{"formula": "(110) twist grain boundary (Σ = 3) of Cu with C inserted interstitially in cavity 2", "xc": "r2SCAN meta-GGA", "segregation energy per defect [eV]": -0.55, "boundary energy [J/m²]": 0.49, "excess volume [Å]": 0.372, "specific resistance [fΩ m²]": 0.519}
{"formula": "C-doped Ru (11-24) GB (model 2, interstitial site 3)", "xc": "r2SCAN (VASP, on a learned potential's structure, cutoff ev: 450, mesh ang: 32, semicore: True)", "segregation energy per defect [eV]": -1.26, "boundary energy [J/m²]": 1.49}
{"formula": "Σ9(221) grain boundary in Mo, second form, with its roomy atom taken out", "xc": "r2SCAN (our DFT code, on a learned potential's structure, mesh ang: 32)", "segregation energy per defect [eV]": -3.17, "boundary energy [J/m²]": 2.279}
{"formula": "Σ13(510) grain boundary in Mo with substitutional S at the loose site", "xc": "PET-MAD (a learned potential)", "segregation energy per defect [eV]": -0.58, "boundary energy [J/m²]": 1.31, "excess volume [Å]": 0.980}